Task: estimate the PBEsol result for K$_{3}$H$_{2}$F in Immm, #71.
Answer: volume 20.6 Å³/atom

Q: What does r2SCAN give for a neutral Nb-on-Ni antisite (site 1 of 2) in NbNi2 in P63/mmc (36-atom cell, Ni-rich)?
A: The formation energy is 0.78 eV.

Q: What does BEEF-vdW give for an In-for-Ga substitution (site 1 of 4) in La$_{2}$AgGa$_{10}$ in C2/m, #12 (site fraction 1/40)?
A: The density of states within about 0.4 eV of the Fermi level is 0.331 states/eV per atom.

Q: What does r2SCAN give for P substituting for Te (site 2 of 3) in Ba2GaTe4 in P21/m (1 in 16)?
A: The lattice constant a is 8.133 Å, the lattice constant b is 6.699 Å, the lattice constant c is 9.910 Å, the mean distance from the doped site to its nearest neighbour is 2.243 Å and the change in volume per atom is -1.532 %.

Task: estimate the PBEsol result for BaCuBi (110) in I4$_{1}$md, #109 (8.3 Å thin film).
Answer: surface energy 0.55 J/m2

Q: What does BEEF-vdW give for Fe$_{3}$Pd$_{4}$Co in I4/mmm, #139?
A: The theoretical band gap is 0.00 eV.

Q: What does GAM give for a neutral C interstitial defect in Mg$_{5}$Rh$_{6}$Sn in C2/m, #12 (36-atom supercell)?
A: The density of states within about 0.4 eV of the Fermi level is 0.364 states/eV per atom.

Q: What does r2SCAN+SOC give for Hg substituting for Zn (next to 12 Zn) in TaZn7 in Fm-3m (1 in 28)?
A: The substitution energy is 0.45 eV.